r2SCAN+rVV10 predicts that β-W(100)/LaNi2(100) has a work of separation (WoS) of 4.57 J/m², a minimum distance across the interface d_min of 2.46 angstrom and a work function difference (W minus LaNi2) of 1.54 eV.
r2SCAN+rVV10 predicts that CaS(100)/BaHfN2(001) has a work of separation (WoS) of 1.12 J/m², a minimum distance across the interface d_min of 2.79 angstrom and an interface dipole (ID) of 2.24 eV.